Calculated properties

crystal & space group & case & theory & remark & result \\
\hline
w-aluminum nitride & - & Ni$_\text{Al}$, charge 0, spin 3/2, about C3v symmetry, nucleus: Ni with 4 N at 1.93 to 1.95 Å, part of the defect and with the most spin & r2SCAN on HSE06 geometries & transition-metal guests' couplings missed their lab check; the orbital term is left out, and may be large & dipolar hyperfine parameter T for ⁶¹Ni (A$_{∥}$ = A$_{iso}$ + 2T) 2.21 MHz \\
In-Ga-O in the amorphous phase (In:Ga at. ratio 1:1) & - & O atom (bonded to 1 In and 2 Ga; 2.90 Å from the defect) at an O vacancy with one H 3.4 Å away (charge -1; as H on metal; the missing O was bonded to 3 In and 1 Ga; the metals nearest to the vacant site are In at 1.5 Å, In at 2.0 Å, Ga at 2.2 Å, In at 3.3 Å and Ga at 3.6 Å) & LAK on r2SCAN geometries & such values missed their lab check; a learned potential made the glass; metals trap two of the electrons, and in HSE06 such forms are almost never as stable as charge +1 & ¹⁷O C_Q 4.53 MHz \\
gas-phase conversion of MoI$_{4}$ to MoClI$_{3}$ via protonolysis by HCl with release of HI & - & - & transition-state theory with Eckart tunneling on ωB97M-V//ωB97X-D3(BJ) & this method missed its lab check on rates; part of the path wasn't followed, so the barrier may be higher & log10 of the reaction efficiency k/k$_{coll}$ at 100 °C in the high-pressure limit -10.5; log10 of the reaction efficiency k/k$_{coll}$ at 200 °C in the high-pressure limit -9.0; log10 of the reaction efficiency k/k$_{coll}$ at 300 °C in the high-pressure limit -8.0; log10 of the reaction efficiency k/k$_{coll}$ at 400 °C in the high-pressure limit -7.3 \\
O interstitial defect near the Al$_{2}$O$_{3}$–GaN(0001) interface & - & 5.4 Å into the GaN from interface 2, the N face, (000-1), of GaN against Al2O3, bonded to 4 Ga at charge +2, bonded to 2 Ga + 1 N at charge 0, Fermi level at the VBM of GaN, against O2 molecules & HSE06 hybrid DFT & one site in one model; not checked against measurements & E$_{f}$ (q = 0) 1.86 eV \\
reaction Ru(acac)2(CO)2* → Ru(acac)2(CO)* + CO* on Al-terminated RuAl(100) & - & acac: acetylacetonate & RPBE//rev-vdW-DF2 & this method puts whole depositions too far uphill & ΔE$_{rxn}$ (species adsorbed separately) -0.57 eV \\
ZB indium phosphide & - & nearest-neighbor P$_\text{In}$–Mg$_\text{In}$ pair, charge 0, C1 symmetry, local vibrational mode: the 2nd highest of 12 found about its light atoms & r2SCAN meta-GGA & further local modes may be missing & Δω$_{harm}$ (²⁴Mg → ²⁶Mg at the defect Mg) -5.9 cm-1 \\
clean Cu$_{2}$O(111) surface & - & ordered monolayer of the carboxylic acid C12H25NO2 (R-COOH → RCOO* + H*, R = 11-aminoundecyl, H* on a surface anion), surface density 3.23 molecules per nm², 1 in each cell & rev-vdW-DF2 & not checked against measurements; a non-stoichiometric surface may be more stable; protons moved, so the layer isn't quite the equation's product; includes a rearrangement of the surface & ΔE$_{rxn}$ per molecule (vs uncoated surface + gas, negative if favourable) -2.42 eV; reaction energy per unit area relative to the uncoated surface and gas-phase molecules (negative = favorable) -7.8 eV/nm² \\
elementary step CCHC(O)O* + * → CCHCO* + O* on Pt(111) & - & - & r2SCAN+rVV10//rev-vdW-DF2 & not checked against measurements & ΔE$_{rxn}$ (species adsorbed separately) 0.18 eV \\
Al$_{2}$O$_{3}$(0001) (α phase, clean surface) & - & etch step *AlBr + *O + HBr(g) → *AlBr-Br + *O-H (HBr splitting its H-Br bond; once the site has reacted with 1 HBr), simulation cell of 1.37 nm² & RPBE//r2SCAN+rVV10 & not checked against measurements & reactant adsorption energy (negative if bound) -0.49 eV \\
In-Zn-O in the amorphous phase (In:Zn at. ratio 1:3) & - & In atom (bonded to 5 O; 3.29 Å from the defect) at an O vacancy with one H 2.4 Å away (charge -1; as H on metal; the missing O was bonded to 1 In and 3 Zn; the metals nearest to the vacant site are In at 1.7 Å, Zn at 1.8 Å, Zn at 2.0 Å, Zn at 2.3 Å and In at 3.3 Å) & LAK on r2SCAN geometries & such values missed their lab check, which had only other elements; a learned potential made the glass; it may ionize in a larger cell; metals trap two of the electrons, and in HSE06 such forms are almost never as stable as charge +1 & ¹¹⁵In NMR quadrupolar coupling parameter C_Q 315 MHz \\
OH-terminated amorphous HfO$_{2}$ (6.7 OH nm⁻²) & - & N atom (in C6H16HfN2; bonded to 2 C and Hf; one of 2 alike) of the adsorbed product of the step O-H* + O-Hf(NEtMe)3* → (O)2Hf(NEtMe)2* + HNEtMe (earlier: Hf(NEtMe)4 binds at O-H and loses NEtMe as HNEtMe), adsorbed at a surface density of 0.84 × 10¹⁴ per cm² & PBEsol ΔSCF on r2SCAN+rVV10 geometries & its lab check passed, but had no case like this; one small patch, and a learned potential made the glass; the product may have lower forms & BE(N 1s) relative to E$_{vac}$ of the surface prior to adsorption (single-line experimental calibration) 401.96 eV \\
3R-molybdenum disulfide & - & Au$_\text{Mo}$ & r2SCAN+rVV10 with HSE06 band edges & such peaks were too low in GaN & free-to-bound emission peak (radiative electron capture, initial q = 0) 0.74 eV \\
nickel monosilicide & Pnma & vacancy-assisted Pt migration, initial Pt substitution on the Si sublattice with an Si vacancy, most stable pair places Pt on a Ni site, setting b < a < c, chemical-potential bounds set by the pure elements or zero vacancy formation energy, no other compounds considered & r2SCAN meta-GGA & this method missed its lab check; may not be converged with the cell's size; diffusion in real samples may be far faster & activation energy of diffusion with equilibrium vacancies, Ni-rich 1.74 eV; activation energy of diffusion with equilibrium vacancies, Si-rich 2.69 eV \\
non-crystalline In–Ga–Zn oxide with [In]:[Ga]:[Zn] = 3:2:1 & - & Ga atom (bonded to 4 O and 1 H; to 4 O without the defect; 1.73 Å from the defect) at an O vacancy holding one H (charge +1; as H on metal; the missing O was bonded to 1 In and 2 Ga; nearest metals Ga at 1.7 Å, Ga at 2.1 Å, In at 2.5 Å, Ga at 3.0 Å and Zn at 3.6 Å) & HSE06 on r2SCAN geometries & such values missed their lab check; a learned potential made the glass & C_Q(⁷¹Ga) 17.9 MHz \\
Ge(100)-(2×1), with one H on each dimer atom & - & reaction Ge-H* + MgCp2 → Ge-Mg(C5H5)* + CpH (ligand exchange on a hydrogen-ended surface), 1.28 nm² cell & RPBE//r2SCAN+rVV10 & not checked against measurements & adsorption energy before reaction (negative if bound) 0.38 eV; E$_{rxn}$ (separated products vs. separated reactants) 0.28 eV; E$_{rxn}$ with the gaseous product still adsorbed, relative to the separated reactants 0.76 eV; desorption energy of the volatile product -0.48 eV \\
α-gallium nitride & - & nearest-neighbor Li$_\text{Ga}$–In$_\text{Ga}$ pair, charge 0, spin 1, about C1 symmetry, nucleus: Ga with 4 N at 1.93 to 1.95 Å, 3.32 Å from the atom with the most spin & DD-PBE0 on HSE06 geometries & the isotropic part lacks core polarization & ⁶⁹Ga isotropic hyperfine coupling -46.8 MHz; b(⁶⁹Ga) (axial hf term, A∥ = a + 2b) -0.79 MHz \\
CH$_{3}$C(CH$_{3}$)NCCH$_{3}$ on Al/Cu-terminated θ-CuAl$_{2}$(101) & - & - & rev-vdW-DF2 & this method missed its lab check & E$_{f}$ [CH$_{4}$(g)/NH$_{3}$(g)/H$_{2}$(g) reference] 4.56 eV \\
splitting of adsorbed MoBr$_{4}$ into adsorbed MoBr$_{3}$ and one bromine adatom on the silicon-terminated (10-11) plane of hexagonal MoSi$_{2}$ & - & - & harmonic transition-state theory on optB88-vdW//rev-vdW-DF2 & the same calculation in rev-vdW-DF2 missed its lab check on barriers; the surface itself rearranges; it probably has a faster way to split & log10 of the forward rate constant in s⁻¹ at 200 °C 11.5; log10 of the forward rate constant in s⁻¹ at 300 °C 11.7; log10 of the forward rate constant in s⁻¹ at 400 °C 11.8; log10 of the reverse rate constant in s⁻¹ at 300 °C, per site at unit coverages 6.2; log10 γ at 300 °C, γ = reaction probability per gas-surface collision 0.0 \\
tetragonal perovskite barium titanate & - & Rh$_\text{Ba}$ & G0W0 from r2SCAN + r2SCAN relaxation energies & the perfect host is probably unstable at 0 K; less sure for a partly filled d or f shell; the host's gap is unsure; not converged with the cell's size; not checked against measurements & (3+/2+) thermodynamic transition level above the valence band edge 0.36 eV; (1+/0) thermodynamic transition level above the valence band edge 2.10 eV \\
vapor-phase conversion of CoH(PF$_{3}$)$_{3}$ into CoH$_{2}$(SiHCl$_{2}$)(PF$_{3}$)$_{3}$ via SiH$_{2}$Cl$_{2}$ oxidative addition & - & - & ωB97X-D3(BJ) & - & product Si-H distance for the bond that was broken 2.11 Å; Si–H Mayer bond order in the product (broken bond) 0.19; newly formed Co–Si bond distance in the product 2.20 Å; Co-Si Mayer BO (bond formed, product) 0.81; newly formed Co–H bond distance in the product 1.47 Å; Co-H Mayer BO (bond formed, product) 0.64 \\
bare Cu(111) & - & ordered monolayer of the alcohol C10H5F17O (R-OH → RO* + ½ H2, R = 1H,1H,2H,2H-perfluorodecyl), 3.64 molecules per nm², 2 per cell & optB88-vdW on rev-vdW-DF2 geometries & this kind of calculation missed its lab check; such changes were mostly too negative; noisy by about 0.05 eV & work function change upon coating 0.78 eV \\
fluorinated (-111) facet of m-HfO$_{2}$ carrying 18.3 F per square nanometre & - & reaction Hf* + CO(g) → Hf(CO)* at a top Hf atom (originally bonded to 6 F; already out on the surface, 6.3 Å from its lattice site), rebuilt surface geometry, in-plane cell area 1.31 nm² & HSE06-D3(BJ)//r2SCAN+rVV10 & not checked against measurements; a state may be metastable; the surface has many rebuilt forms, and lower ones may exist; the surface is metastable, as it has a lower form & ΔE$_{rxn}$ for the ligand-uptake step -0.49 eV \\
reaction Co(iPr-dad)2* → Co(CH3CH(CH3)NCHCNCH(CH3)CH3)(iPr-dad)* + H* on Si-terminated CoSi2(111) precovered with 6.1 Co per nm² & - & 1.49 nm² cell, iPr-dad: 1,4-diisopropyl-1,4-diazabutadiene & optB88-vdW//rev-vdW-DF2 & the same calculation in rev-vdW-DF2 missed its lab check on clean surfaces' barriers; it binds differently on the clean surface & ΔE$_{TS}$ relative to the clean surface (gas-phase reference for both) -2.53 eV \\
[Ge(C$_{2}$H$_{3}$O$_{2}$)$_{2}$(OH)$_{3}$]⁻ in aqueous solution & - & trigonal bipyramidal, singlet, ligand bound by 2 carboxyl O; ligand, in any protonation state: acetate & B3LYP-D4/C-PCM with no outer waters & - & O–H distance for the bond involving the most positive hydrogen atom 0.970 Å; ZPVE 376.6 kJ/mol; CN_Ge 5 \\